DFT results

[SCAN] ordered In₀.₅Ga₀.₅N (P3m1), neutral Ga self-interstitial (Gaᵢ), 48-atom host supercell, chemical potentials taken from the elemental phases (remark: doubtful: it includes the strain energy of another functional's geometry): energy of formation = 4.9 eV
[LDA (VWN)+U] Cl₂Co (P3̄m1), two-dimensional structure, 3 ML: net magnetization = 1.0 μB per atom
[GGA-PBE] CNNbZr (P4/mmm), neutral N-on-C antisite defect (N_C), 32-atom simulation cell: average displacement of first-nearest-neighbor atoms away from the defect site = 0.032 Å, largest atomic shift in the host crystal = 0.107 Å
[GGA-PBE] cubic BaF₂ (Fm3̄m), (111) surface, t_film = 7.2 Å: surface formation energy = 0.3 J m-2; vs experiment: surface energy 0.28 J/m² (single crystal, (111) face, low temperature, cleavage)
[GFN1-xTB (tight binding)] In6P3SbAs2 (P31m): S-wave velocity of the polycrystalline material = 1.843 km s⁻¹, elastic-constant Debye temperature TD = 203.3 K
[GGA-PBEsol] GeMo (P2₁3): formation energy from the elements = -0.2 eV per atom
[optB86b-vdW] MoS₂Se₂W (P3m1), neutral S-on-W antisite defect (S_W), 24-atom host supercell, chemical potentials taken from the elemental phases (remark: doubtful: it includes the strain energy of another functional's geometry): energy of formation = 5.5 eV
[PBE0@PBE] AlBN₂ (P3m1): calculated minimum direct band gap = 7.016 eV
[GGA-PBEsol] InGa5S6, sheet (remark: doubtful): conduction band minimum below the vacuum level = 3.9 eV
[r2SCAN+rVV10] BiSbSeTe₂ (R3m), two-dimensional structure, 1 monolayer (remark: doubtful: it includes the strain energy of another functional's geometry): formation energy from the elements = -0.2 eV per atom
[HSE06@PBE] CsI3 (Pnma), (001) surface, 10.5 Å film: valence band maximum below the vacuum level = 6.6 eV
[MACE-MPA-0 (machine-learned potential)] AsBa₂Br₂K (Amm2), Ca incorporated on the Ba sublattice (Ca_Ba), 1-in-8 replacement: substitution energy = 0.3 eV
[GGA-PBE] Al₃As₃InSb (Cm): effective mass of electrons = 0.09 m₀
[PET-MAD-S 1.6 (machine-learned potential)] C₆Nb₃TaV₂ (C2/m), (100) surface, t_film = 9.2 Å: surface formation energy = 3.3 J m-2
[GGA-PBEsol] BiFeI (Pmn2₁), (100) surface, t_film = 9.3 Å: work function Φ = 4.2 eV
[RPBE] Ba₂CaO₁₂PbTi₄ (I4mm) (remark: doubtful: it includes the strain energy of another functional's geometry): formation energy from the elements = -2.6 eV per atom
[GGA-PBE] ordered W₀.₂₅Mo₀.₇₅N (P6̄m2), (112̄0) surface, t_film = 4.3 Å: work function Φ = 4.2 eV
[LDA] HfSe₄Sn (P2/m), two-dimensional structure, 1 monolayer (remark: doubtful): work function Φ = 6.0 eV
[revPBE] zinc-blende BP (F4̄3m), (110) surface, t_film = 4.8 Å: work function Φ = 5.9 eV
[GGA-PBE] pyrite-type PtSb₂: density of electronic states g(E) within roughly 0.4 eV on either side of the Fermi level = 0.199 states/eV per atom
[GGA-PBEsol] C₂TaZr (R3̄m), neutral vacant Zr site (Va_Zr), 28-atom simulation cell: density of electronic states g(E) within roughly 0.4 eV on either side of the Fermi level = 0.229 states/eV per atom
[LDA] BiInSc₂Te₆ (Pm) (remark: doubtful: it includes the strain energy of another functional's geometry): formation energy from the elements = -0.7 eV per atom
[GGA-PBE] CoIrNiSi₆ (I4mm), (100) surface, t_film = 7.7 Å: density of electronic states g(E) within roughly 0.2 eV on either side of the Fermi level = 0.333 states/eV per atom
[GGA-PBEsol] Se₄Tl₃V (I4̄3m), P incorporated on the Se sublattice (P_Se), 12.5% P substitution (remark: doubtful: the moment doesn't fit the electron count, so bands are partly filled on this k-mesh): net spin magnetic moment per cell = 0.845 μ_B, largest single-site spin moment (m_max) = 0.136 μ_B
[GGA-PBEsol] C₃GePb₃Sn (P3m1), (112̄0) surface, t_film = 3.9 Å: mean NN distance = 2.200 Å, height difference between the highest and lowest nuclei in the film = 3.499 Å, smallest interatomic separation = 2.076 Å
[r²SCAN] Ge₄PdPt₃Ti₄ (P4̄3m): cell length a = 5.943 Å
[GGA-PBE] β-Ge₃N₄ (P6₃/m), (0001) surface, t_film = 6.1 Å: conduction band minimum below the vacuum level = 4.9 eV
[r²SCAN] C₂HfSi (P3m1), neutral vacant Si site (Va_Si) (site 2 of 3), 36-atom host supercell, chemical potentials taken from the elemental phases (remark: doubtful: it includes the strain energy of another functional's geometry): energy of formation = 6.3 eV
[PBE+D3] AlAs₃Ga₃P (Pm): mean atomic volume = 23 Å³ per atom
[PBE0@PBE] SiGeO4 (Cmmm), (100) surface, 6.1 Å film: calculated minimum direct band gap = 5.547 eV
[GGA-PBEsol] GaInO₃ (R3̄), (0001) surface, t_film = 18.8 Å: valence band maximum below the vacuum level = 6.2 eV
[r2SCANh+D4] AlAs₂In₄P₃ (Cm), neutral vacant P site (Va_P) (next to 1 Al and 3 In), 30-atom simulation cell (remark: doubtful): net spin magnetic moment per cell = 1 μ_B